Computed values

formula; space group; case; method; remark; formation energy [eV/atom]
CsRb₃Pt₂Sb₄; Amm2, #38; -; SCAN; doubtful: it includes the strain energy of another functional's geometry; -0.59
Sn₄GeSi₃; Amm2, #38; -; TPSS; doubtful: it includes the strain energy of another functional's geometry; 0.12
Ta₄IrZn₃; Pmmm, #47; -; PBEsol; -; -0.14
NbW₄CrN₆; P-6m2, #187; FM; HSE06; doubtful; -0.33
wolframite-type GaNbO₄; -; -; r2SCAN; -; -2.61
Ba₆Bi₃N₂; I4/mmm, #139; -; r2SCAN; -; -0.80
Co₆NiPd; Pm, #6; Pm ordered phase, 67% dissimilar pairs; r2SCAN; -; 0.02
TiMnRh₂; P4/mmm, #123; -; MS0; "not the ground state; doubtful: it includes the strain energy of another functional's geometry"; -0.72